Compound, Symmetry, System, experiment, Theory, Result
Bi2Ge3Se6, R-3m, no spin, -, optB86b-vdW, density 6.61 g/cm³
Bi2Te3-type In2Te3, -, -, "In2Te3 (F-43m): density = 5.8 g/cm³, cohesive energy = 2.72 eV per atom (heats of formation)", r²SCAN+rVV10, density 6.57 g/cm³; energy above competing phases 50 meV/atom; cohesive energy 2.93 eV/atom; states at Fermi level 0.22 per eV per atom
trigonal LiMn3S6, P-3m1, -, -, r²SCAN+rVV10, density 3.53 g/cm³; energy above competing phases 27 meV/atom; cohesive energy 3.97 eV/atom; states at Fermi level 0.24 per eV per atom
orthorhombic Cd3SSe2, Cmc2_1, -, -, r²SCAN+rVV10, density 5.36 g/cm³; energy above competing phases 2 meV/atom; cohesive energy 2.81 eV/atom